Calculated properties

formula	symmetry	system	functional	remark	ΔE_sub [eV]
orthorhombic Sr5Tl3	Fmmm	Ga substituting for Tl (10-fold site), substitution level 1/12	HSE06	-	0.4
fluorite-type platinum dialuminide	Fm-3m	Sn substituting for Pt, substitution level 1/16	GAM	doubtful	2.5
orthorhombic Pt2Sc	Fddd	Zn substituting for Pt (next to 6 Pt and 6 Sc), substitution level 1/16	r²SCAN-L	doubtful: it includes the strain energy of another functional's geometry	0.9
alpha-cristobalite silicon dioxide	-	Pd substituting for Si, substitution level 1/8	r²SCAN	-	10.9
Ba2CaPt7Al2	C2/m	Cd substituting for Al, 1 in 6	SG4	doubtful: it includes the strain energy of another functional's geometry	2.1
monoclinic BrFSn	P21/m	O substituting for F, substitution level 1/12	r²SCAN	doubtful: it includes the strain energy of another functional's geometry	2.2
cubic InPd3	Pm-3m	W substituting for In, substitution level 1/8	MACE-MPA-0 (machine-learned potential)	-	0.7
L10 FeNi	P4/mmm	Ge substituting for Fe, substitution level 1/16	PBEsol	-	-0.7
orthorhombic Rh5Sb4Sr2	Fmmm	Ge substituting for Sb, substitution level 1/12	HSE06	doubtful: it includes the strain energy of another functional's geometry	-0.6
rhombohedral Ca4In3Mg	R-3m	Sn substituting for Mg, substitution level 1/4	r²SCAN+SOC	-	-1.0
orthorhombic AlCaGa2InIr	Pmma	Sr substituting for Ca, substitution level 1/4	HSE06	doubtful: it includes the strain energy of another functional's geometry	0.1
tetragonal Al3Cu2Ni	P4/mmm	Co substituting for Cu, substitution level 1/8	HSE06	-	-0.5
orthorhombic ditantalum silicide	Pnma	Co substituting for Ta (10-fold site), substitution level 1/16	r²SCAN	-	1.1
monoclinic IrMgP	P21/c	Rh substituting for Ir, substitution level 1/8	HSE06	-	-0.4
orthorhombic BeSe3Te2Zn4	Imm2	Ga substituting for Zn (site 2 of 4), substitution level 1/12	r²SCAN	-	1.5
orthorhombic Cd2HgSeTe2	Cmc21	Bi substituting for Se, substitution level 1/6	HSE06	doubtful: it includes the strain energy of another functional's geometry	2.3
monoclinic Sc5Si6	P2/m	Mg substituting for Sc (site 2 of 3), substitution level 1/20	HSE06	-	2.1
hexagonal Ga3Mg3Pd2Rh	P-62m	In substituting for Mg, substitution level 1/9	AM05	doubtful: it includes the strain energy of another functional's geometry	0.3
CaAg6Ga4	P-6m2	Pb substituting for Ag (10-fold site), 1 in 18	r²SCAN	-	0.5
trigonal Ag3GeSi2Y3	P31m	Sb substituting for Si, substitution level 1/6	vdW-DF-C09	doubtful: it includes the strain energy of another functional's geometry	0.0
Ni6AuIn3Sn2	Pmm2	Ga substituting for Sn (site 1 of 2), 1 in 4	r²SCAN	-	-0.1
tetragonal Ge2Hf3	P4/mbm	Ca substituting for Hf (4-fold site), substitution level 1/18	PBEsol	-	1.6
orthorhombic NTi3Zn	Cmcm	C substituting for N, substitution level 1/6	LDA	doubtful: it includes the strain energy of another functional's geometry	3.1
Sr2Au3Al6	P31m	Ca substituting for Sr, 1 in 6	HSE06	-	-0.1